DFT results

| crystal | space group | case | theory | remark | result |
|---|---|---|---|---|---|
| IrNbTa₂ | #123 | - | r2SCAN | - | V/N 17 Å^3/atom |
| GeSi | #44 | - | HSE06 | - | calculated Eg^dir 0.912 eV |
| BaCdEu₄ | #123 | on the lattice of BaEu4Y | PBEsol | - | lowest Γ-point phonon frequency excluding acoustic modes (imaginary reported as negative) 32.08 cm-1 |
| quartz-type AlAsO₄ | - | +1.5% biaxial strain in the (0001) plane | HSE06 | without LO-TO splitting | highest-frequency Γ mode without LO–TO splitting 1048 cm-1 |
| O₄TaV | #109 | - | PBEsol | - | V/N 11 Å^3/atom |
| Cu₅F₈La | #119 | - | r2SCAN | - | formation enthalpy -2.0 eV/atom |
| Hg₅MgTe₇Zn | #160 | - | MACE-MPA-0 (machine-learned potential) | - | stiffness matrix element C44 12.02 GPa; νH 0.324; longitudinal sound speed in the polycrystalline material 2.883 km/s; polycrystalline shear wave velocity 1.472 km/s; ΘD (elastic) 149.2 K |
| Ni₄SiY | #65 | - | r2SCAN | - | electron-phonon resistivity at 300 K 15 μΩ·cm |